Computed values

Within PBE+D3, a neutral Te-on-Se antisite defect (next to 1 Bi and 2 Sb) in Bi3Sb3Se4Te5 (No. 1) (relative to the pure elements, supercell of 30 atoms) (remark: doubtful: it includes the strain energy of another functional's geometry) is found to have an energy of formation of 0.2 eV.
A neutral Sc vacancy (site 2 of 3) in Sc3InGa2N6 (Cm) (24-atom cell, from the pure elements) was studied in PBEsol (remark: doubtful), where its energy of formation equals 8.7 eV.
A neutral missing P atom (next to 4 In) in In3GaP3As (No. 160) (relative to the pure elements, supercell of 32 atoms) was studied in PET-OMat-S (machine-learned potential), where its energy of formation equals 2.1 eV.
A neutral Al-on-In antisite defect in ordered Al0.75In0.25N (No. 215) (relative to the pure elements, supercell of 32 atoms) was studied in r2SCAN, where its energy of formation equals -3.4 eV.
A neutral K-on-Rb antisite defect in RbKTiCl6 (No. 216) (relative to the pure elements, supercell of 36 atoms) was studied in r2SCAN (remark: doubtful: it includes the strain energy of another functional's geometry), where its energy of formation equals 0.1 eV.
Within PBEsol, a neutral missing Si atom (site 1 of 6) in Si2CGe (No. 156) (relative to the pure elements, supercell of 36 atoms) (remark: doubtful: it includes the strain energy of another functional's geometry) is found to have an energy of formation of -1.3 eV.
A neutral missing O atom (site 5 of 6) in MgZn2O3 (No. 156) (relative to the pure elements, supercell of 36 atoms) was studied in revPBE (remark: doubtful: it includes the strain energy of another functional's geometry), where its energy of formation equals 3.9 eV.
Within rev-vdW-DF2, the neutral O interstitial in NbWTe4 (No. 187) (relative to the pure elements, supercell of 24 atoms) is found to have an energy of formation of -0.8 eV.
A neutral In-on-Ti antisite defect in Ti2InN3 (No. 164) (relative to the pure elements, supercell of 24 atoms) was studied in PBEsol, where its energy of formation equals 5.5 eV.
A neutral P self-interstitial in cristobalite-like BPO4 (relative to the pure elements, supercell of 30 atoms) was studied in MACE-MPA-0 (machine-learned potential), where its energy of formation equals 4.4 eV.
A neutral Zr self-interstitial in HfZr2TiO8 (No. 82) (relative to the pure elements, supercell of 24 atoms) was studied in MACE-MPA-0 (machine-learned potential), where its energy of formation equals 2.0 eV.
A neutral missing O atom in AuInO2 (No. 166) (relative to the pure elements, supercell of 28 atoms) was studied in MACE-MPA-0 (machine-learned potential), where its energy of formation equals 2.9 eV.